Computed values

SCAN0 gives CO$_2$ (carbon dioxide) (Pbcn, orthorhombic) (at 0.5 GPa) a calculated energy gap of 9.43 eV.
r2SCAN predicts that Tl$_2$SnF$_6$ (Fm$\bar{3}$m, cubic) has a calculated energy gap of 4.95 eV.
r²SCAN+rVV10 predicts that Sn$_2$SeTe (Pmn2$_1$, orthorhombic) has a calculated energy gap of 0.56 eV.
HSE06 gives Nb$_2$RuAg$_3$ (P6$_3$/mmc, hexagonal) a calculated energy gap of 0.00 eV.
HISS+SOC predicts that NbSnPtSe$_6$ (R3, rhombohedral) has a calculated energy gap of 0.00 eV.
HLE17 predicts that Be$_3$Zn$_3$S$_4$Te$_2$ (P3m1, trigonal) (+1.5% biaxial strain in the (0001) plane) has a calculated energy gap of 2.21 eV.
PBEsol gives ZrW2HfC4 (C2/m) a calculated energy gap of 0.00 eV.
HSE06 predicts that Ge$_2$Te$_2$Se (Cmc2$_1$, orthorhombic) has a calculated energy gap of 0.00 eV.
LDA predicts that ZrTi$_6$C$_2$N$_5$ (Cm, monoclinic) has a calculated energy gap of 0.00 eV.
HSE06 predicts that Cs$_4$CdZnSn$_2$ (C2/m, monoclinic) has a calculated energy gap of 0.81 eV.
HSE06 gives MnPtTe (R3m, rhombohedral) (-1.5% uniaxial strain along [1-100], other dimensions held) a calculated energy gap of 0.00 eV.
MN15 gives Cu$_4$HfZrSe$_6$ (Pm, monoclinic) a calculated energy gap of 2.62 eV.
HSE06 gives K2NiF4-type dicalcium germanate a calculated energy gap of 5.11 eV.
HSE06+D3 predicts that LaFCl2 (P63/mmc) (+1.6% biaxial strain in the (0001) plane, other dimensions held) (remark: doubtful: two programs disagree under rev-vdW-DF2) has a calculated energy gap of 6.02 eV.
HSE06 gives Ba$_3$MnBi$_2$O$_9$ (P$\bar{3}$m1, trigonal) a calculated energy gap of 0.00 eV.
HSE06 predicts that Sr5Mn5O13 (P4/m) (remark: not the ground state; doubtful) has a calculated energy gap of 0.45 eV.